formula, space group, system, theory, remark, electron affinity [eV]
Cl₃Li₂Tl(010) surface, "Immm, No. 71", 10.2-Å-thick slab, HISS, -, 2.40
AsCuGa₂Te₂, -, "film with its surfaces parallel to the (100) planes, about 10 Å thick, orientation given in the ordered crystal's axes, with phosphorus in place of the outermost arsenic", DFT-HSE06, -, 3.99
Ag₂GeK₂Se₄(010) surface, "Fddd, No. 70", 6.8-Å-thick slab, DFT-HSE06, -, 2.95
ordered In₀.₇₅Ga₀.₂₅Te₀.₇₅Se₀.₂₅, -, two-dimensional crystal, vdW-DF-cx, doubtful, 4.57
MgVO3, Cmcm, "(110) surface, 14.0 Å film", DFT (LDA), -, 3.84
CSY₂(112̄0) surface, "P6₃/mmc, No. 194", 9.2-Å-thick slab, DFT-HSE06, -, 2.87
CaF₂(311) surface, "Fm3̄m, No. 225", 6.5-Å-thick slab, r2SCAN+rVV10, -, 1.51
Ag₂BaSe₂SiTe₂(110) surface, "Fmm2, No. 42", 14.5-Å-thick slab, rMS-RPBEl, -, 3.55